Computed values

When NiTa7 [P4/mmm] (on the lattice of TiTa7) is calculated with r²SCAN, the mean nearest-neighbour distance is 2.845 Å and the average Ni-site bond length (8 nearest neighbors) is 2.835 Å.
We ran r²SCAN on magnesium zinc sulfide (Mg₃Zn₂S₅) [R3m] (lattice parameters set to Cd₃Zn₂S₅ values) and found that its mean nearest-neighbour distance is 2.438 Å and its average Mg-site bond length (4 nearest neighbors) is 2.489 Å.
When strontium scandium oxide (Sr₂Sc₂O₅) [P4/mmm] (lattice parameters set to Ba₂Sc₂O₅ values) is calculated with r²SCAN, the mean nearest-neighbour distance is 2.230 Å and the average distance from the Sr site to its first coordination shell is 2.928 Å.
When 1:2 ordered perovskite barium calcium tantalate (+4.5% shear deformation between [1-100] and [11-20]) is calculated with r²SCAN, the mean nearest-neighbour distance is 2.165 Å, the minimum first-shell coordination distance d_min of Ca is 2.231 Å and the maximum first-shell Ca–neighbour separation r_max is 2.309 Å.
When AlAsSiS [P3m1] (lattice parameters set to AlPSiS values) is calculated with r²SCAN+D3(BJ), the mean nearest-neighbour distance is 2.310 Å and the average As-site bond length (3 nearest neighbors) is 2.336 Å.
When zirconium selenide (ZrSe₅) [Cmcm] (-2.4% strain along [001], no Poisson relaxation) is calculated with r²SCAN+D3(BJ), the mean nearest-neighbour distance is 2.542 Å, the minimum first-shell coordination distance d_min of Zr is 2.726 Å and the maximum first-shell Zr–neighbour separation r_max is 2.745 Å.
We ran GGA-PBEsol on AgGeBi [P3m1] (on the lattice of AuGeBi) and found that its mean nearest-neighbour distance is 2.748 Å and its average Ag-site bond length (6 nearest neighbors) is 2.814 Å.
When WSbO₄ [Pnc2] (lattice parameters set to WBiO₄ values) is calculated with r²SCAN (remark: doubtful: two programs disagree under PBEsol), the mean nearest-neighbour distance is 1.868 Å and the average Sb-site bond length (6 nearest neighbors) is 2.557 Å.
When TaRuAs [F-43m] (on the lattice of VRuAs) is calculated with r²SCAN, the mean nearest-neighbour distance is 2.492 Å and the average Ta-site bond length (4 nearest neighbors) is 2.492 Å.
When InAl₄PAs₄ [R3m] (+1.5% strain along [0001], no Poisson relaxation) is calculated with r²SCAN, the mean nearest-neighbour distance is 2.465 Å, the minimum first-shell coordination distance d_min of P is 2.399 Å and the maximum first-shell P–neighbour separation r_max is 2.450 Å.
When Pt6AuAs [Fm-3m] (on the lattice of Pt6AuSb) is calculated with r²SCAN, the mean nearest-neighbour distance is 2.838 Å and the average As-site bond length (12 nearest neighbors) is 2.838 Å.
When 4H-SiC [P63mc] (-1.5% biaxial strain in the (11-20) plane, other dimensions held) is calculated with r²SCAN, the mean nearest-neighbour distance is 1.861 Å, the minimum first-shell coordination distance d_min of Si is 1.860 Å and the maximum first-shell Si–neighbour separation r_max is 1.871 Å.
We ran r²SCAN+D3(BJ) on Sn₃S₅Se [P3m1] (lattice parameters set to V₃S₅Se values) and found that its mean nearest-neighbour distance is 2.509 Å and its average Sn-site bond length (6 nearest neighbors) is 2.523 Å.
When the Mg-Ta-In compound Mg₂TaIn [P4/mmm] (lattice parameters set to Mg₂HfIn values) is calculated with r²SCAN, the mean nearest-neighbour distance is 3.059 Å and the average Ta-site bond length (12 nearest neighbors) is 3.098 Å.
We ran r²SCAN+D3(BJ) on zirconium titanium tin sulfide (ZrTiSnS₆) [P3m1] (+2% strain along [11-20], no Poisson relaxation) and found that its mean nearest-neighbour distance is 2.515 Å, its minimum first-shell coordination distance d_min of Zr is 2.544 Å and its maximum first-shell Zr–neighbour separation r_max is 2.558 Å.
We ran r²SCAN on magnesium cadmium selenide (MgCdSe₂) [P-4m2] (lattice parameters set to MgCdS₂ values) and found that its mean nearest-neighbour distance is 2.486 Å and its average Se-site bond length (4 nearest neighbors) is 2.499 Å.
When KGaH [R-3m] is calculated with r²SCAN (remark: doubtful), the mean nearest-neighbour distance is 2.057 Å.
We ran r²SCAN on Mo5Ru [P4/mmm] (on the lattice of Ta5Ru) and found that its mean nearest-neighbour distance is 2.793 Å and its average distance from the Mo site to its first coordination shell is 2.914 Å.
When the V-Pd-Cu compound V₂PdCu [P4/mmm] (lattice parameters set to V₂NiCu values) is calculated with r²SCAN, the mean nearest-neighbour distance is 2.504 Å and the average Pd-site bond length (12 nearest neighbors) is 2.604 Å.
We ran r²SCAN on the Pd-Al compound PdAl [Pm-3m] (lattice parameters set to PdCu values) and found that its mean nearest-neighbour distance is 2.584 Å and its average Al-site bond length (8 nearest neighbors) is 2.584 Å.
When Zn2LaInSi [I4mm] (on the lattice of Mg2LaInSi) is calculated with r²SCAN, the mean nearest-neighbour distance is 2.843 Å and the average Zn-site bond length (8 nearest neighbors) is 2.945 Å.
When full-Heusler Ba₂AuSb is calculated with r²SCAN, the mean nearest-neighbour distance is 3.579 Å, the length of lattice vector a is 8.265 Å and the average Ba-site bond length (8 nearest neighbors) is 3.579 Å.
When Sr₄SbCl₅ [Immm] (lattice parameters set to Ba₄SbCl₅ values) is calculated with r²SCAN, the mean nearest-neighbour distance is 3.132 Å and the average distance from the Sr site to its first coordination shell is 3.246 Å.
We ran r²SCAN on bismuth indium sulfide (BiInS₃) [P2₁/m] (under biaxial strain of +1.6% in the (010) plane, other dimensions fixed) and found that its mean nearest-neighbour distance is 2.652 Å, its minimum first-shell coordination distance d_min of In is 2.621 Å and its maximum first-shell In–neighbour separation r_max is 2.705 Å.
When manganese beryllium zinc oxide (MnBeZn₂O₄) [I-42m] (-2.4% strain along [110], no Poisson relaxation) is calculated with HSE, the mean nearest-neighbour distance is 1.776 Å, the minimum first-shell coordination distance d_min of Zn is 1.960 Å and the maximum first-shell Zn–neighbour separation r_max is 1.960 Å.
We ran GGA-PBEsol on Ag2Te2Se [C2/m] (+2.4% shear strain between [100] and [010]) and found that its mean nearest-neighbour distance is 2.751 Å, its minimum first-shell coordination distance d_min of Se is 2.772 Å and its maximum first-shell Se–neighbour separation r_max is 2.782 Å.
We ran GGA-PBEsol on Pt2Co3 [R-3m] (on the lattice of Pt2Cu3) and found that its mean nearest-neighbour distance is 2.553 Å and its average Co-site bond length (12 nearest neighbors) is 2.629 Å.
When hafnium tin sulfide (HfSn₂S₆) [P-31m] (lattice parameters set to HfTi₂S₆ values) is calculated with r²SCAN+D3(BJ), the mean nearest-neighbour distance is 2.517 Å and the average Sn-site bond length (6 nearest neighbors) is 2.519 Å.
When CuTl3As2Se2 [P-4m2] (on the lattice of CuIn3As2Se2) is calculated with r²SCAN, the mean nearest-neighbour distance is 2.548 Å and the average Tl-site bond length (4 nearest neighbors) is 2.655 Å.
When PdGe2TeS4Se [P1] (on the lattice of PdPt2TeS4Se) is calculated with r²SCAN+D3(BJ), the mean nearest-neighbour distance is 2.448 Å and the average Ge-site bond length (6 nearest neighbors) is 2.525 Å.
We ran HSE on ZrTi₂GeO₈ [I-4] (lattice parameters set to Hf₂ZrGeO₈ values) and found that its mean nearest-neighbour distance is 1.889 Å and its average distance from the Ti site to its first coordination shell is 2.072 Å.
When the Co-Pd-Cu-In compound CoPdCu₂In [P3m1] (lattice parameters set to CoPdAu₂In values) is calculated with r²SCAN, the mean nearest-neighbour distance is 2.621 Å and the average Cu-site bond length (11 nearest neighbors) is 2.821 Å.